Calculated properties

According to LAK on r2SCAN geometries, an In atom (neighbours O at 2.12, 2.13, 2.18 and 2.24 Å; nearest metal Ga at 2.79 Å; 1.79 Å from the defect) with the most spin in its sphere at an O vacancy holding one H (charge 0; as H on metal; the missing O was bonded to 1 In, 1 Ga and 1 Zn; nearest metals Ga at 1.6 Å, In at 1.8 Å, Ga at 2.6 Å, Ga at 3.5 Å and Ga at 3.6 Å) in a-InGaZnO₄ (remark: not checked against measurements; a learned potential made the glass; the structure isn't a minimum in HSE06; the isotropic part lacks core polarization; this form is never the stable one in HSE06) has an isotropic hyperfine constant A_iso of ¹¹⁵In of 2123 MHz, a smallest-magnitude principal value of the ¹¹⁵In hyperfine tensor of 2032 MHz, an A_mid(¹¹⁵In) (hyperfine principal value of intermediate magnitude) of 2038 MHz and a ¹¹⁵In hyperfine coupling tensor principal component (largest in magnitude) of 2298 MHz.